tetragonal CuTiHf (I4mm), [100] axis strained uniaxially by -1.5%; HSE06; near-Fermi-level density of states (DOS, window half-width ≈ 0.2 eV): 0.365 states/eV per atom; avg. Fermi velocity vF: 4.322 10⁵ m/s; strain energy per atom: 1.744 meV/atom; uniaxial stress (+ tensile, − compressive): -2.353 GPa
tetragonal ZnCaSi (P4/nmm); r2SCAN; near-Fermi-level density of states (DOS, window half-width ≈ 0.2 eV): 0.150 states/eV per atom; ħω_p (directional average): 2.216 eV; basal-plane Drude plasma energy ħω_p: 2.687 eV; c-axis Drude plasma frequency: 0.543 eV; bulk resistivity × MFP, directional mean: 67.14 10⁻¹⁶ Ω m²; (ρλ)_ab: 46.87 10⁻¹⁶ Ω m²
LaTi2Si2C (P4/mmm); HSE06; near-Fermi-level density of states (DOS, window half-width ≈ 0.2 eV): 0.294 states/eV per atom
hexagonal ZrScN (P-6m2), ε_biax = +0.75% in the (11-20) plane; PBEsol; near-Fermi-level density of states (DOS, window half-width ≈ 0.2 eV): 0.370 states/eV per atom; strain energy per atom: 1.466 meV/atom; average in-plane stress (tensile positive): 2.012 GPa
orthorhombic SnAg3 (Pmm2); HSE06 (remark: doubtful: the k-mesh, or the interpolation on it, may be too coarse); near-Fermi-level density of states (DOS, window half-width ≈ 0.2 eV): 0.251 states/eV per atom
Hf4InGaC2 (P-6m2); HSE06; near-Fermi-level density of states (DOS, window half-width ≈ 0.2 eV): 0.215 states/eV per atom
monoclinic Nb7Ta2 (C2/m); LDA; near-Fermi-level density of states (DOS, window half-width ≈ 0.2 eV): 1.493 states/eV per atom
tetragonal GaMg2Zr (I4/mmm); LDA; near-Fermi-level density of states (DOS, window half-width ≈ 0.2 eV): 0.972 states/eV per atom; avg. Fermi velocity vF: 3.363 10⁵ m/s
tetragonal AlNb2Ti (P4_2/mmc); HSE06; near-Fermi-level density of states (DOS, window half-width ≈ 0.2 eV): 0.895 states/eV per atom
rhombohedral CrCu2Br6 (R-3), lattice parameters set to Cu2MoBr6 values; rVV10+SOC; near-Fermi-level density of states (DOS, window half-width ≈ 0.2 eV): 1.089 states/eV per atom; largest local magnetic moment (spin contribution): 2.819 μB; maximum absolute m_orb over all atomic sites: 0.012 μB
hexagonal NiPdLa2Sb2 (P-6m2); HISS+SOC; near-Fermi-level density of states (DOS, window half-width ≈ 0.2 eV): 0.287 states/eV per atom
tetragonal In2ZnLa3 (P4/mmm), +2.25% biaxial strain in (001), no Poisson relaxation; PBEsol; near-Fermi-level density of states (DOS, window half-width ≈ 0.2 eV): 0.915 states/eV per atom; strain energy per atom: 9.267 meV/atom; average in-plane stress (tensile positive): 2.238 GPa
orthorhombic Zn4CuIr2 (Cmmm), lattice parameters set to Ir2AuZn4 values; HSE06; near-Fermi-level density of states (DOS, window half-width ≈ 0.2 eV): 0.246 states/eV per atom
tetragonal InTi2LuC (P4/mmm); WC; near-Fermi-level density of states (DOS, window half-width ≈ 0.2 eV): 0.752 states/eV per atom
tetragonal InRu3Si2 (P4/mmm); SCAN; near-Fermi-level density of states (DOS, window half-width ≈ 0.2 eV): 0.441 states/eV per atom
tetragonal Sc2AsSe (P4/mmm); TPSS; near-Fermi-level density of states (DOS, window half-width ≈ 0.2 eV): 0.399 states/eV per atom; avg. Fermi velocity vF: 6.186 10⁵ m/s
orthorhombic GaZnHfMg (Pmmm); HISS; near-Fermi-level density of states (DOS, window half-width ≈ 0.2 eV): 0.245 states/eV per atom; avg. Fermi velocity vF: 8.075 10⁵ m/s
monoclinic CuRuNbW (P2/m); r2SCAN; near-Fermi-level density of states (DOS, window half-width ≈ 0.2 eV): 0.637 states/eV per atom; avg. Fermi velocity vF: 4.860 10⁵ m/s; ħω_p (directional average): 5.859 eV; bulk resistivity × MFP, directional mean: 8.584 10⁻¹⁶ Ω m²
hexagonal GaZrSi (P-6m2); WC; near-Fermi-level density of states (DOS, window half-width ≈ 0.2 eV): 0.633 states/eV per atom; avg. Fermi velocity vF: 5.816 10⁵ m/s
epsilon-SnCu3 (Pmmn), ε_biax = +0.8% in the (001) plane; r2SCAN; near-Fermi-level density of states (DOS, window half-width ≈ 0.2 eV): 0.255 states/eV per atom; strain energy per atom: 0.835 meV/atom; average in-plane stress (tensile positive): 1.224 GPa
tetragonal Cr2HfN (P4/nmm), lattice parameters set to HfV2N values; PBEsol; near-Fermi-level density of states (DOS, window half-width ≈ 0.2 eV): 0.629 states/eV per atom
tetragonal Ru2CaSb2 (I4/mmm), lattice parameters set to LaRu2Sb2 values; PBEsol+SOC; near-Fermi-level density of states (DOS, window half-width ≈ 0.2 eV): 0.364 states/eV per atom
cubic CoIrZrMg (F-43m), ε_biax = +3% in the (110) plane; WC; near-Fermi-level density of states (DOS, window half-width ≈ 0.2 eV): 0.378 states/eV per atom; avg. Fermi velocity vF: 3.283 10⁵ m/s
orthorhombic Al4Ni3Cu (Cmmm); r2SCAN-L; near-Fermi-level density of states (DOS, window half-width ≈ 0.2 eV): 0.323 states/eV per atom